Calculated properties

RPBE predicts that Heusler LuCu2In (compare: mixture) has an electronic band gap from the Hammer–Hansen–Nørskov (RPBE) functional of 0.00 eV.
RPBE gives γ''-NbNi3 (compare: structure) an electronic band gap from the Hammer–Hansen–Nørskov (RPBE) functional of 0.00 eV.